Simulation summary

## Ru3YSi2 in P6/mmm, no. 191
RPBE results
DOS near EF (about ±0.4 eV): 0.825 states/eV per atom

## Ga3PdLa in I-4m2, no. 119, V_{Pd} (q = 0), 25-atom cell, from the pure elements
MACE-MPA-0 (machine-learned potential) results
E_f: 1.66 eV

## Bi2Te2S in R-3m, no. 166, 2D slab, 2 layers
PBE+D3(BJ) results
directionally averaged hole effective mass (harmonic mean): 0.320 m_0

## InAlPAs in R3m
HSEsol results
computed width of the largest electronic gap close to EF: 1.417 eV
computed electronic gap between occupied and empty levels: 1.417 eV